First-principles data

formula & theory & remark & computed band gap of the dielectric [eV] \\
\hline
amorphous Sc0.9Al0.1O1.5 on GaN & dielectric-dependent PBE0 & a learned potential made the glass & 5.959 \\
In$_{0.6}$Sc$_{0.4}$O$_{1.5}$ in contact with GaN & dielectric-dependent PBE0 & a learned potential made the glass & 3.624 \\
Hf$_{0.8}$Al$_{0.2}$O$_{1.9}$ in contact with 4H-SiC & dielectric-dependent PBE0 & a learned potential made the glass & 6.390 \\
Si$_{0.9}$Er$_{0.1}$O$_{1.67}$N$_{0.19}$ in contact with GaN & dielectric-dependent PBE0 & a learned potential made the glass; 4f levels left out & 7.741 \\
Al$_{0.9}$Be$_{0.1}$O$_{1.24}$N$_{0.14}$ in contact with GaN & dielectric-dependent PBE0 & a learned potential made the glass & 6.525 \\
Sn$_{0.9}$Ti$_{0.1}$O$_2$ in contact with Si & dielectric-dependent PBE0 & a learned potential made the glass; this method failed its lab check & 3.420 \\
Ge$_{0.9}$Tb$_{0.1}$O$_{1.95}$ in contact with GaN & dielectric-dependent PBE0 & a learned potential made the glass; 4f levels left out & 6.472 \\
Mg$_{0.6}$Be$_{0.4}$O in contact with GaN & dielectric-dependent PBE0 & a learned potential made the glass & 6.615 \\
Mg$_{0.6}$Ca$_{0.4}$O in contact with 4H-SiC & dielectric-dependent PBE0 & a learned potential made the glass & 5.334 \\
Mg$_{0.9}$B$_{0.1}$O$_{1.05}$ in contact with GaN & dielectric-dependent PBE0 & a learned potential made the glass & 6.070 \\
AlBO$_3$ in contact with InAs & dielectric-dependent PBE0 & a learned potential made the glass; this method failed its lab check & 8.480 \\
La$_{0.7}$Ba$_{0.3}$O$_{1.16}$N$_{0.13}$ in contact with GaN & dielectric-dependent PBE0 & a learned potential made the glass & 3.125 \\